- monoclinic W3MoS6Te2 in No. 6, -0.75% equibiaxial strain in (001): PBE+D3(BJ) volume 19.0 Å3/atom
- monoclinic Hf4ZnSn in No. 12, -3% equibiaxial strain in (001): PET-OMat-S (machine-learned potential) volume 20.4 Å3/atom